Simulation summary

Ba3Fe2InO9 (P-3m1), Al substituting for Fe, 1 in 4
functional: r²SCAN
a-axis length: 5.660 Å
lattice constant c: 6.948 Å
⟨d⟩ from the doped site to its 6 NNs: 1.985 Å
volume change per atom: -0.326 %